First-principles data

## GaAlNAs in R3m, neutral N vacancy (V$_{\mathrm{N}}$), 28-atom cell
PBE+D3 results
density of states within about 0.4 eV of the Fermi level: 0.153 states/eV per atom

## WNb$_2$ in P$\bar{3}$m1, neutral H interstitial defect (H$_{\mathrm{i}}$), under +1% of biaxial strain in the (0001) plane ({111} on the underlying cubic axes), 27-atom cell
PBE results
density of states within about 0.4 eV of the Fermi level: 0.842 states/eV per atom

## Ir2MoWO10 in Cm
PBEsol results
density of states within about 0.4 eV of the Fermi level: 0.304 states/eV per atom
energy of mixing from IrMoO5 and IrWO5 in the Amm2 structure: -0.732 meV/atom

## Mo$_4$GaS$_8$ in F$\bar{4}$3m
PBEsol results
remark: doubtful
density of states within about 0.4 eV of the Fermi level: 0.368 states/eV per atom
spin polarisation near the Fermi level: -13.37 %

## Nb$_5$VAs$_2$ in P$\bar{4}$m2
r²SCAN results
density of states within about 0.4 eV of the Fermi level: 0.552 states/eV per atom
energy of mixing from V3As and Nb3As in the Pm-3n structure: 37.46 meV/atom

## CsB3C5 in Amm2, neutral C-on-B antisite (next to 2 B and 1 C), 36-atom cell
LDA results
remark: doubtful
density of states within about 0.4 eV of the Fermi level: 0.145 states/eV per atom

## TaMoN$_2$ in P6$_3$/mmc, O on the N site (O$_{\mathrm{N}}$), 6.25% O
r2SCAN+rVV10 results
remark: doubtful: the cells may differ in a second way, such as a distortion that only some of them made, so their differences needn't come from the stated change
density of states within about 0.4 eV of the Fermi level: 0.233 states/eV per atom

## NbS$_2$ (niobium(IV) sulfide), neutral S vacancy (V$_{\mathrm{S}}$) in a sheet, 36-atom cell
r²SCAN results
density of states within about 0.4 eV of the Fermi level: 0.506 states/eV per atom

## SrCu4As2 in R-3m, neutral Cu vacancy (next to 4 As and 6 Cu), 28-atom cell
r²SCAN results
density of states within about 0.4 eV of the Fermi level: 0.210 states/eV per atom

## ordered Ta$_{0.25}$Nb$_{0.75}$O$_2$ in Cmmm
PBE results
density of states within about 0.4 eV of the Fermi level: 0.475 states/eV per atom

## YPtGa$_3$ in I$\bar{4}$m2, neutral O interstitial defect (O$_{\mathrm{i}}$), 25-atom cell
PBEsol results
density of states within about 0.4 eV of the Fermi level: 0.354 states/eV per atom

## Ir$_4$C in Pm$\bar{3}$m
LDA results
density of states within about 0.4 eV of the Fermi level: 1.109 states/eV per atom

## ZrNbO$_4$ in P$\bar{4}$m2, neutral Zr vacancy (V$_{\mathrm{Zr}}$), 24-atom cell
PBE results
remark: doubtful
density of states within about 0.4 eV of the Fermi level: 0.000 states/eV per atom

## ordered Zr$_{0.4}$Ti$_{0.6}$N in I4/mmm, C on the N site (C$_{\mathrm{N}}$) (next to 1 Ti and 5 Zr), 10% C
r²SCAN results
density of states within about 0.4 eV of the Fermi level: 0.392 states/eV per atom

## AgAl in Pm, Zn on the Ag site (Zn$_{\mathrm{Ag}}$) (site 3 of 4), under +1.5% of biaxial strain in the (001) plane, 6.25% Zn
PBEsol results
remark: doubtful: differences from other cells or methods may come from unequal k-meshes, smearings or other settings
density of states within about 0.4 eV of the Fermi level: 0.337 states/eV per atom

## orthorhombic PtSi in Pnma, (010) surface, 7.2 Å film
optB88-vdW results
density of states within about 0.4 eV of the Fermi level: 0.393 states/eV per atom

## ZrAl3 in C2/m, Hf substituting for Zr, 1 in 8
r²SCAN results
density of states within about 0.4 eV of the Fermi level: 0.244 states/eV per atom

## SnSTe in P3m1, Bi substituting for Te (site 2 of 2), 1 in 8
rev-vdW-DF2 results
density of states within about 0.4 eV of the Fermi level: 0.510 states/eV per atom

## S4VW in P-6m2, hexagonal, neutral tungsten-site vacancy, 24-site supercell
LDA results
density of states within about 0.4 eV of the Fermi level: 0.706 states/eV per atom
net spin moment of the cell: 0.003 μB
largest spin moment on one atom: 0.001 μB

## rock-salt titanium(III) nitride, neutral Ti vacancy (V$_{\mathrm{Ti}}$), 32-atom cell
PBEsol results
density of states within about 0.4 eV of the Fermi level: 0.410 states/eV per atom

## ZrTa$_6$C$_7$ in C2/m
PBE results
density of states within about 0.4 eV of the Fermi level: 0.306 states/eV per atom

## SrSnP in P4/nmm
PBEsol results
density of states within about 0.4 eV of the Fermi level: 0.265 states/eV per atom

## fluorite-type cobalt disilicide in Fm$\bar{3}$m, Cu on the Co site (Cu$_{\mathrm{Co}}$), 1 in 8
LDA results
density of states within about 0.4 eV of the Fermi level: 0.260 states/eV per atom

## ordered Zr$_{0.25}$Ti$_{0.75}$Si$_2$ in Amm2, Ga on the Si site (Ga$_{\mathrm{Si}}$) (next to 4 Si and 4 Ti), 1 in 24
r²SCAN results
density of states within about 0.4 eV of the Fermi level: 0.253 states/eV per atom